[r2SCAN+U+rVV10 shifted to the HSE06 gap] Tl2MnGeBr6 (R-3): refractive index at 589 nm (across c) = 2.41, refractive index at 589 nm (along c) = 2.35
[r2SCAN meta-GGA] LaCuZnIn (F-43m): interband ε2 (3 eV) = 11, interband ε2 (5 eV) = 7.5
[r2SCAN+U] RbBiMnF₆ (P312): distance to the next valence band of its spin = 0.00 eV, distance to the valence top of the other spin = 1.30 eV
[r2SCAN meta-GGA] Mn₂RuRh₉ (P4/mmm): mean Bader basin volume (Mn) = 9.9 Å³, mean Bader basin volume (Ru) = 13.3 Å³, mean Bader basin volume (Rh) = 14.6 Å³
[r2SCAN meta-GGA] Hf₂Ti₃C₄ (C2/m) (remark: metallic, and in good metals electrons carry most of the heat): bulk over shear modulus = 1.33, longitudinal sound speed = 7.01 km/s, transverse sound speed = 4.30 km/s, mean sound speed = 4.75 km/s, Debye temperature = 613 K, minimum lattice thermal conductivity = 1.6 W/(m K)
[r2SCAN+rVV10] BaZnAs (C2/m): interband ε2 (0.5 eV) = 1.0, interband ε2 (0.75 eV) = 1.8, interband ε2 (1 eV) = 3.0, interband ε2 (1.25 eV) = 6.6, interband ε2 (1.5 eV) = 7.7, interband ε2 (2 eV) = 7.4
[r2SCAN+rVV10] Ba6PN2F3 (C2/m): hole mass (along a) = 3.5 m_e, hole mass (along b) = 7.5 m_e, hole mass (normal to the ab plane) = 17 m_e
[r2SCAN+rVV10] NbNi2Se3 (P21/m): colour CIELAB (L*) = 69, colour CIELAB (a*) = -1, colour CIELAB (b*) = -3, colour CIELAB (C*) = 3
[r2SCAN meta-GGA] NaPmPt4 (F-43m): states at Fermi level with spin-orbit coupling = 0.69 per eV per atom
[r2SCAN meta-GGA] Ti₂PdIn (P4/mmm): width of hyperbolic range = 0.00 eV, mean interband ε2 from 800 to 2500 nm = 32
[r2SCAN meta-GGA] Gd₇LuO₁₂ (I2₁2₁2₁): elastic constant (C44) = 67.7 GPa, elastic constant (C55) = 68.2 GPa, elastic constant (C66) = 69.0 GPa
[r2SCAN meta-GGA] Ni₁₂InSn₃ (P4/mmm): states at Fermi level with spin-orbit coupling = 0.62 per eV per atom
[r2SCAN meta-GGA] AlO(OH) (Pmn21): electron density of states mass = 0.40 m_e, effective density of conduction states at 300 K = 6.3e+18 per cm³, distance to the next conduction band = 3.16 eV, hole mass = 2.2 m_e, hole density of states mass = 5.6 m_e, effective density of valence states at 300 K = 3.3e+20 per cm³
[r2SCAN+rVV10] RbNpS₂ (R-3m): field gradient Vzz (Rb) = -5.66 ×10²¹ V/m², field gradient's asymmetry (Rb) = 0.03, quadrupole coupling size (Rb) = 18.3 MHz, highest NQR line (Rb) = 9.14 MHz, field gradient Vzz (S) = -0.186 ×10²¹ V/m², field gradient's asymmetry (S) = 0.05
[r2SCAN meta-GGA] LaCu4 (I4/mmm): formation energy = -0.10 eV per atom
[r2SCAN meta-GGA] Fe₈Co₂Ge (C2/m): volume = 11.8 Å³ per atom
[r2SCAN meta-GGA] GdYbV₂O₈ (I-4m2): volume = 13.3 Å³ per atom
[r2SCAN+rVV10] CsBa₂SnS₄ (Cmcm): field gradient Vzz (Cs) = 1.68 ×10²¹ V/m², field gradient's asymmetry (Cs) = 0.12, quadrupole coupling size (Cs) = 0.139 MHz, highest NQR line (Cs) = 0.030 MHz, field gradient Vzz (Ba) = -5.61 ×10²¹ V/m², field gradient's asymmetry (Ba) = 0.92
[r2SCAN meta-GGA] Y₂Zn₂Te (P-6m2) (remark: metallic, and in good metals electrons carry most of the heat): electronic thermal conductivity by Wiedemann Franz at 300 K = 11 W/(m K), bulk over shear modulus = 1.83, longitudinal sound speed = 4.45 km/s, transverse sound speed = 2.50 km/s, mean sound speed = 2.79 km/s, Debye temperature = 286 K, minimum lattice thermal conductivity = 0.63 W/(m K)
[r2SCAN meta-GGA] Na₂ZnSn₃ (Cm), tin-119 Mössbauer spectra: mean isomer shift against CaSnO3 or SnO2 = 2.17 mm/s
[HSE06 hybrid DFT] NH₄AgWS₄ (I-4): theoretical band gap = 2.46 eV
[r2SCAN+U+rVV10] CsFeI₄ (P2₁/c): sizes of spin moments (with spin-orbit coupling, Fe) = 3.80 μB
[r2SCAN+rVV10] GdSb2 (Cmce): formation energy = -0.89 eV per atom
[r2SCAN meta-GGA] Sr2Mg4Ga3Al (P-4m2): quadrupole coupling size (Al) = 8.39 MHz, highest NQR line (Al) = 2.52 MHz